Calculated properties

Within DD-PBE0 on HSE06 geometries, the beryllium-vacancy pair (Be_Ga–Vac_As) in cubic GaAs (charge -1, spin 1/2, about Cs symmetry, nucleus: As with 4 Ga at 2.44 to 2.52 Å, 5.95 Å from the atom with the most spin, mean of 2 alike) (remark: this charge is never the stable one; the isotropic part lacks core polarization) is found to have a Fermi contact hyperfine constant of ⁷⁵As of 118 MHz and an axial component T of the As-75 hyperfine tensor (A∥ = a_iso + 2T) of 6.89 MHz.